r²SCAN+rVV10 gives an isolated Ge adatom on fully H-terminated diamond(111), one H per top C atom a shortest distance to an H atom at the most stable adsorption site of 2.01 Å, a vertical adatom height in the most favourable adsorption site, referenced to the clean surface's outermost atom of 2.02 Å, a Bader charge at the most stable site of -0.06 e and an abs(m$_s$) of the adatom from Hirshfeld partitioning, lowest-energy adsorption site of 1.74 μB.